Simulation summary

MgZnCo4O8 (F-43m, no. 216)
functional: SevenNet-0+D3(BJ) (machine-learned potential)
V/N: 9.5 Å^3/atom